an O dangling bond (backed by one Si) with added CH3 near the interface of SiO2 on Si0.75Ge0.25(001) strained to Si, 5.4 Å into the amorphous SiO2 from interface 1
functional: HISS
remark: one site in one model; shallow levels aren't counted; a lower structure may be missing
stable charge across the gap of Si0.75Ge0.25: 0.00 e